Simulation summary

Compound	System	Theory	Remark	Result
a Si dangling bond (backed by three O) with P in place of the Si near the interface of SiO2 on the polar faces of 4H-SiC	4.6 Å into the amorphous SiO2 from interface 1, the Si face, (0001), of 4H-SiC against SiO2	r²SCAN	one site in one model; not checked against measurements	passivation reaction energy (negative if exothermic) exchanging atoms with black P and Si (Fermi level at mid-gap of 4H-SiC) 0.87 eV
a Si dangling bond (backed by two N and one O) with P in place of the Si near the interface of Si4O5N2 on Si(001)	1.9 Å into the amorphous Si4O5N2 from interface 1	HSE06	one site in one model; not checked against measurements	passivation reaction energy (negative if exothermic) exchanging atoms with black P and Si (Fermi level at mid-gap of Si) 1.15 eV